Li3BaGe2 in C2/m, (100) surface
functional: DFT-r2SCAN
remark: on (100), C next to Ba and Li, H to Ba and Ge
energy of CH4's fragments side by side in r2SCAN: 0.04 eV

tetragonal SrWO4, V_{W}^{×} center
functional: DFT-r2SCAN
change of the net moment by a vacancy: 0.00 μB

Mo2AlC MAX phase
functional: DFT-r2SCAN
density: 7.26 g/cm³
energy above competing phases: 65 meV/atom
cohesive energy: 5.79 eV/atom
states at Fermi level: 0.43 per eV per atom

stannite Cu2CdSnSe4, (001) surface
functional: RPBE
remark: relaxed again to a volume 9% larger than its try's
adsorption energy of OH by RPBE: 1.49 eV
adsorption energy of OOH by RPBE: 4.58 eV
adsorption energy of OH less that of OOH by RPBE: -3.089 eV

Pb3ZrTi2O9 in Pmm2
functional: DFT-HSE06
calculated band gap: 3.4 eV

V2WCr in Immm
functional: DFT-r2SCAN
volume: 13 Å³ per atom

CdS2O7 in P21/c
functional: DFT-r2SCAN
net magnetic moment: 0.0 μB per atom

Ba4Ir2O9 in P321, V_{O}^{×} center
functional: DFT-r2SCAN
change of the net moment by a vacancy: 1.07 μB

Th5Ge4Se in Immm
functional: r²SCAN+rVV10
net magnetic moment: 0.0 μB per atom

Sr3NiZn2 in Pnma, (100) surface
functional: r²SCAN+rVV10
work function: 2.7 eV

Au5In in R32, (10-11) surface
functional: DFT-r2SCAN
remark: perhaps lowered by a distortion
surface energy: 0.9 J/m²

chalcopyrite CuBS2, V_{Cu}^{×} center
functional: DFT-PBEsol
change of the net moment by a vacancy: 0.00 μB

LiMg7 in P-6m2
functional: DFT-r2SCAN
bulk modulus: 36 GPa

Pt2Ge3 in Pnma
functional: DFT-r2SCAN
volume: 18 Å³ per atom

Ba2C in C2/m
functional: DFT-r2SCAN
density: 3.99 g/cm³
cohesive energy: 3.42 eV/atom
states at Fermi level: 0.507 per eV per atom

Nb3AsTe3 in P63/m
functional: r²SCAN+rVV10
elongation of the equilibrium shape: 1
flatness of the equilibrium shape: 1
mean surface energy of the equilibrium shape: 0.89 J/m²
formation energy of a 5 nm particle: -0.471 eV per atom
sphericity of the equilibrium shape: 0.93

kesterite-type Cu2ZnGeTe4
functional: r²SCAN+rVV10
net magnetic moment: 0.0 μB per atom

HfVTc in Imma
functional: DFT-r2SCAN
net magnetic moment: 0.0 μB per atom

LiSnTe2 in C2/c, V_{Sn}^{×} center, under tin-rich conditions
functional: r²SCAN+rVV10
formation energy: 1.4 eV

Ag5Al4 in P-1
functional: DFT-r2SCAN
mean energy of a set of vacancies: 0.34 eV

Cu4Mo5O17 in P-1
functional: HSEsol
net magnetic moment: 0.0 μB per atom

TlBa8Ag7Te8F8 in I-4m2, (101) surface
functional: r²SCAN+rVV10
surface energy: 0.5 J/m²

La3ScO6 in R-3
functional: DFT-HSE06
calculated band gap: 5.6 eV

Rb3OCl in Pnma
functional: r²SCAN+rVV10
volume: 28 Å³ per atom